Calculated properties

hexagonal MoP
functional: DFT (r2SCAN)
centre of the filled Mo d states: -3.35 eV

WMoNi$_{2}$P$_{4}$ [Pmmn, No. 59]
functional: DFT (r2SCAN)
centre of the filled Mo d states: -3.62 eV